Computed values

| formula | symmetry | system | theory | remark | ⁹¹Zr isotropic hyperfine coupling constant [MHz] |
|---|---|---|---|---|---|
| monoclinic ZrO$_{2}$ | P2$_{1}$/c | zirconium-site lanthanum, charge +2, spin 3/2, about C1 symmetry, nucleus: Zr with 7 O at 2.03 to 2.33 Å, 9.43 Å from the atom with the most spin | HSE06 | a lower, rearranged state exists; the isotropic part is numerically unsure by about 3 MHz; the isotropic part lacks core polarization | -2.81 |
| HfZrO$_{4}$ | Pc | complex formed by oxygen-site fluorine and hafnium-site lanthanum, polar orthorhombic phase, Hf and Zr in alternate (001) planes, charge +1, spin 1/2, on the O site with 1 Hf and 2 Zr at a mean 2.11 Å, about C1 symmetry, nucleus: Zr with 7 O at 2.01 to 2.35 Å, 2.11 Å from the atom with the most spin | DD-PBE0 on HSE06 geometries | a lower, rearranged state exists; the isotropic part is numerically unsure by about 3 MHz; the isotropic part lacks core polarization | 13.6 |